Computed values

According to DFT-PBEsol, ordered In0.25Ga0.75As (P-4m2) has a lattice constant a of 4.077 Å, a lattice constant c of 11.56 Å, a density of 5.392 g/cm³ and a mean distance to the nearest neighbour of 2.481 Å.